formula; symmetry; system; functional; remark; axial ¹⁸⁷Re hyperfine coupling b (A∥ = a + 2b) [MHz]
InGaZnO4; P2/m; rhenium atom occupying a gallium lattice site (ReGa), Ga and Zn ordered in rows, charge +3, spin 1/2, about Cs symmetry, nucleus: Re with 5 O at 1.79 to 2.08 Å, part of the defect and with the most spin; PBEsol on HSE06 geometries; "transition-metal guests' couplings missed their lab check; the orbital term is left out, and may be large"; -207
diamond cubic Si; Fd-3m; rhenium in an interstitial position (Re_i), charge -1, spin 1, about Td symmetry, nucleus: Re with 10 Si at 2.46 to 2.71 Å, part of the defect and with the most spin; PBEsol on HSE06 geometries; "transition-metal guests' couplings missed their lab check; sensitive to the k-mesh; the orbital term is left out, and may be large"; 0.00